{"compound": "Ga₆P₃Sb₂As", "space_group": "#1", "system": "As_Sb× center, 48-atom supercell", "method": "DFT-HSE06", "theoretical max. energy gap near E_F [eV]": 1.254, "theoretical gap between the highest occupied and lowest unoccupied levels [eV]": 1.254}
{"compound": "indium gallium aluminum antimonide (InGa₂Al₂Sb₅)", "space_group": "#8", "method": "DFT-r2SCAN", "remark": "doubtful: it includes the strain energy of another functional's geometry", "enthalpy of mixing ΔH_mix from the Imm2 end members In₃Al₂Sb₅ and Ga₃Al₂Sb₅ [meV/atom]": 4.964}
{"compound": "PbSb2O6-type SrSb2O6", "space_group": "P-31m", "system": "neutral Sb vacancy, 27-atom cell", "method": "PBE0@PBE", "theoretical gap between the highest occupied and lowest unoccupied levels [eV]": 2.336, "net μ_spin per cell [μ_B]": 5, "maximum site-projected spin moment [μ_B]": 0.414}
{"compound": "hafnium titanium carbide (Hf₂TiC₃)", "space_group": "#71", "system": "(010) face, 4.5 Å thick layer", "method": "DFT-PBEsol", "theoretical bandgap energy [eV]": 0.00}